First-principles data

Crystal  System  Theory  Remark  Result
rutile TiO2 with 5 Ge for Ti in 8 formula units  one quasi-random cell, stress-free, space group Immm  r2SCAN+rVV10  not checked against measurements  proportion of the valence band edge derived from oxygen states 0.99; Ti character of the CBM 0.85; Ge character of the CBM 0.08; O character of the CBM 0.07
CaZrO3 crystallized in a perovskite lattice  (001) epitaxial film at a biaxial misfit strain of -2%, P21/m phase  r2SCAN+rVV10  not checked against measurements  proportion of the valence band edge derived from oxygen states 0.96; Zr character of the CBM 0.86; O character of the CBM 0.08; Ca character of the CBM 0.06
Ba2HfO4 member of the Ruddlesden-Popper homologous series  (001) epitaxial film at a biaxial misfit strain of +2%, I4/mmm phase  r2SCAN+rVV10  not checked against measurements; functionals give different space groups  proportion of the valence band edge derived from oxygen states 0.92; proportion of the valence band edge derived from barium states 0.05; Ba character of the CBM 0.93; O character of the CBM 0.07
perovskite SrTiO3:La,Al (1 La_Sr + 1 Al_Ti per 4 f.u.)  film orientation: (110), in-plane lattice: clamped to SrRuO3, space group: P1, configuration: lowest in energy found  r2SCAN+rVV10  not checked against measurements; for one orientation of the dopants; its symmetry isn't settled  proportion of the valence band edge derived from oxygen states 0.97; Ti character of the CBM 0.96
TiO2:Al,P (rutile, 1 Al_Ti + 1 P_Ti in 16 f.u.)  relaxed to zero stress, lowest-energy configuration sampled, SG P1  r2SCAN+rVV10  not checked against measurements; the rutile cell can't hold a distortion that may lower it  proportion of the valence band edge derived from oxygen states 0.97; Ti character of the CBM 0.95; O character of the CBM 0.05
TiO2 in the anatase structure  (112) epitaxial film at a biaxial misfit strain of +0.5%, C2/c phase  r2SCAN+rVV10  not checked against measurements  proportion of the valence band edge derived from oxygen states 0.98; Ti character of the CBM 0.98
TiO2 in the rutile structure with Si occupying 1 of the Ti sites in 8 formula units  (101) epitaxy on MoO2, misfit fully accommodated elastically, film symmetry P1  r2SCAN+rVV10  not checked against measurements  proportion of the valence band edge derived from oxygen states 0.95; proportion of the valence band edge derived from titanium states 0.05; Ti character of the CBM 0.95; O character of the CBM 0.05
rutile-type TiO2 with 2 substitutional Al on the Ti sublattice and 1 vacancy on the O sublattice per 16-formula-unit cell  most stable configuration found, (101)-oriented film, -2% in-plane biaxial strain, P1 symmetry  r2SCAN+rVV10  not checked against measurements; the rutile cell can't hold a distortion that may lower it; for one orientation of the dopants  proportion of the valence band edge derived from oxygen states 0.98; Ti character of the CBM 0.95; O character of the CBM 0.05
(111)-oriented rock-salt MgO/BeO superlattice  alternating 5 and 1 cation layers, stress-free, space group C2/m  r2SCAN+rVV10  not checked against measurements  proportion of the valence band edge derived from oxygen states 0.98; O character of the CBM 0.51; Mg character of the CBM 0.40; Be character of the CBM 0.09
PbTiO3 crystallized in a perovskite lattice  (001) epitaxial film at a biaxial misfit strain of -1%, P4mm phase  r2SCAN+rVV10  not checked against measurements; functionals give different space groups  proportion of the valence band edge derived from oxygen states 0.66; proportion of the valence band edge derived from lead states 0.33; Ti character of the CBM 0.98
perovskite SrTiO3:Nb,N (1 Nb_Ti + 1 N_O per 8 f.u.)  relaxed to zero stress, lowest-energy configuration sampled, SG P1  r2SCAN+rVV10  not checked against measurements  proportion of the valence band edge derived from oxygen states 0.69; proportion of the valence band edge derived from nitrogen states 0.24; Ti character of the CBM 0.86; Nb character of the CBM 0.08
KNbO3 crystallized in a perovskite lattice  (001) film at +1% biaxial strain, space group Amm2  r2SCAN+rVV10  not checked against measurements  proportion of the valence band edge derived from oxygen states 1; Nb character of the CBM 0.87; O character of the CBM 0.11